Within vdW-DF-C09, a (0001)-oriented surface of rhombohedral InGaO3 in R-3 (thickness t = 4.7 Å) is found to have a calculated energy gap of 1.4 eV. In experiments on bulk InGaO3 (β-Ga2O3 type, C2/m), the band gap is 3.3 eV (approximate). tetragonal SrFe2As2 in I4/mmm was studied in DFT (LDA) (remark: doubtful), where its average DOS within approximately ±0.4 eV of the Fermi level equals 0.761 states/eV per atom. The (010) surface of In6P3Sb2As in Cm (6.5 Å film) was studied in DFT-PBEsol, where its surface formation energy equals 0.5 J m-2. Within DFT-PBEsol, L12 Ni3Fe in Pm-3m is found to have a net magnetic moment μ of 1.2 μB/atom. Experimentally, it has a saturation moment per atom of 1.2 μB (Cu3Au type, ordered, approximate). Within HSEsol, an atomically thin sheet of orthorhombic PbO (3 layers thick) is found to have an ionisation energy of 5.4 eV. V substituting for W (site 2 of 2) in W3MoTe8 in P-6m2 (1 in 9) was studied in rev-vdW-DF2, where its unit-cell edge length a equals 3.542 angstrom, its cell parameter along the c axis equals 28.03 angstrom, its mean distance between the dopant and its 6 nearest neighbours equals 2.695 angstrom and its lattice volume change on a per-atom basis equals -0.307 %. An atomically thin sheet of monoclinic W2SSe2Te in Cm (1-layer) was studied in GLLB-SC, where its m_e* equals 0.42 m_0. Co3Al2Fe in P-3m1 was studied in MS2, where its average DOS within approximately ±0.4 eV of the Fermi level equals 0.311 states/eV per atom, its DOS spin polarization near E_F equals 52.55 % and its highest spin moment of any atom equals 2.669 Bohr magnetons.